At the r2SCAN+rVV10 level, CuAlSiTe$_{4}$ in I$\bar{4}$, no. 82 shows an average volume per atom of 28 Å3/atom.
According to r²SCAN, Fe$_{2}$CoNiPt$_{2}$ in Fdd2, no. 43 has an average volume per atom of 13 Å3/atom.
According to r²SCAN, ordered Hf$_{0.5}$Ti$_{0.5}$O$_{2}$ in R3, no. 146 has an average volume per atom of 12 Å3/atom.
At the r²SCAN level, SrNb$_{2}$Se$_{4}$ in Pmmn, no. 59 shows an average volume per atom of 24 Å3/atom.
According to HSE06+D3, Hg2SiS4 in I-42m has an average volume per atom of 23 Å3/atom.
According to r²SCAN, Sc$_{4}$N$_{3}$Br in P3m1, no. 156 has an average volume per atom of 14 Å3/atom.
At the r²SCAN level, CsSbO$_{3}$ in R$\bar{3}$, no. 148 shows an average volume per atom of 20 Å3/atom.
At the r2SCAN+rVV10 level, BaAgTeF in P4/mmm shows an average volume per atom of 25 Å3/atom.